Simulation summary

Formula; Symmetry; Case; Functional; e²Qq/h (¹⁴N) [MHz]; Spin density integrated over the atom's Voronoi cell [electrons]
beta-Si3N4; P63/m; interstitial C, charge -1, spin 1/2, about Cs symmetry, nucleus: N with 3 Si at 1.69 to 1.78 Å, 2.48 Å from the atom with the most spin, mean of 2 alike; r²SCAN on HSE06 geometries; -2.12; 0.036